Crystal  Symmetry  Method  Result
Na5Fe2C2O14P2  Pm  r2SCAN+U  energy above hull 7 meV/atom; density 2.96 g/cm³
RuCu2KBr8  P-1  HSE06  calculated band gap 0.84 eV
Sr2NI  P63/mmc  r2SCAN+rVV10  electron effective mass 0.65 electron masses
La6P2N  P21/c  r2SCAN+rVV10  volume 27.4 Å³ per atom